{"formula": "monoclinic Bi1 O4 Te1", "sg": "Cc", "case": "electrons as charge carriers", "xc": "HSE06 with spin–orbit coupling", "thermoelectric power at 600 K and a carrier density of 1e+18 cm⁻³ [μV/K]": -660, "thermoelectric power at 600 K and a carrier density of 1e+19 cm⁻³ [μV/K]": -463, "thermoelectric power at 600 K and a carrier density of 1e+20 cm⁻³ [μV/K]": -276, "thermoelectric power at 600 K and a carrier density of 1e+21 cm⁻³ [μV/K]": -115}